## ordered Sr0.5Ca0.5SnO3 (Imm2)
GGA-PBE results
atomic volume: 13.7 Å^3/atom

## C3Si5 (Amm2)
GGA-PBEsol results
atomic volume: 12.2 Å^3/atom

## Ge2VSbSe5 (P3m1)
rev-vdW-DF2 results
atomic volume: 23.0 Å^3/atom

## ordered Na0.5Li0.5Ta0.5Nb0.5O3 (R3), (11-20) biaxial strain, ε = -3%
GGA-PBE results
atomic volume: 11.3 Å^3/atom